DFT results

According to r2SCAN, monoclinic bismuth gallium selenide (BiGaSe3) (#11) has a calculated minimum direct energy gap of 0.858 eV. At the OFR2 level, the (100) facet of orthorhombic indium tantalum oxide (InTaO4) (#65) (16.9 Å film) shows an ionization potential of 6.60 eV. Experiment gives GaAs0.75Sb0.25 (alloy, F-43m) a band gap of 1.08 eV (film, 300 K, photoemission). According to HISS, Ga4SbAs3 (Cm) has a calculated energy gap of 0.81 eV. At the r2SCAN level, Cu-site Co in tetragonal CuGa5 intermetallic (#140) (1 in 4) shows a substitution energy of -1.00 eV.